First-principles data

Crystal; Symmetry; System; Theory; Remark; Electron effective mass m* [m0]
ordered Mg0.5Hg0.5Te; Pmn21; -0.75% uniaxial deformation along [010]; HSE06; -; 0.11
NaAlSiTe4; I-4; -; HSE06; -; 2.25
CaCu2SiTe3S; Pc; -; PBEsol+D3(BJ); doubtful; 0.56
LiHgPS4; I-4; -; r2SCAN; -; 0.52
PbMg2Se2Te; Immm; -; LDA; -; 0.29
AgCuIn2Te4; I-42m; -; TASK; -; 0.08
AlGaN2; P3m1; -; r2SCAN; -; 0.24
YInPb2O7; Imma; -; HSE06; -; 0.22
Ag4Cl2IBr; I-4; -; r²SCAN+rVV10; -; 0.26
Cs2ZrClBr5; I4mm; -; HSE06; doubtful; 1.75
MgCdZn2S4; R3m; +0.75% equibiaxial strain in (0001); LDA; -; 0.17
Cd7STe6; R3m; -; r2SCAN; -; 0.11
C12H16CdN2S8; C2/m; +1.6% equibiaxial strain in (010); r²SCAN+rVV10; -; 1.89
PbMgPF; P4/nmm; -; rev-vdW-DF2; -; 0.71
InAl5P2As4; P3m1; -1% equibiaxial strain in (0001); PBEsol; -; 0.33
Sr2NI; R-3m; -; TASK; -; 0.53
K3Rb3H4Br2; C2; -; HSE06; -; 0.62
In7AlP8; Amm2; -; r²SCAN+D3(BJ); -; 0.10
C18H10Br2O2S2; P21/c; -; LDA; -; 1.34
C7F5N; Pc; -; HSE06+D3; doubtful; 8.18
C5H5FBrN; P21/m; -; r²SCAN+D4; doubtful; 2.91
montroydite (HgO); Pnma; -; r²SCAN+D3(BJ); -; 1.17
CdAt2; I-42d; -; HISS; -; 0.22
TiO3; Cmcm; -; GFN1-xTB (tight binding); doubtful; 4.11